1. Mg5Te4S (I-4m2): r2SCAN+rVV10 and r2SCAN k²_max (thickness-shear mode) 3.0 %, maximum effective transverse piezoelectric coefficient e31,f 0.22 C/m², (e31,f²/ε)_max 0.7 GPa
2. ScYCF2 (P3m1): DFT (r2SCAN) k²_max (thickness-shear mode) 3.0 %, maximum effective transverse piezoelectric coefficient e31,f 1.26 C/m², (e31,f²/ε)_max 5.5 GPa